Q: What does r2SCAN on r2SCAN+rVV10 geometries give for a surface Ta atom (bonded to H and 10 Ta, and to Br of the adsorbate; 0.1 Å above the adsorbate-free surface's top heavy atom) beside reacted HBr (split into Br (on Ta) and H (on Ta)) on bare Ta(110) (coverage 0.81 per nm²) (remark: other products may be lower)?
A: The Bader effective charge of tantalum in the ground state is 0.26 e and the Ta Bader charge (core-hole state, incl. hole charge) is -0.43 e.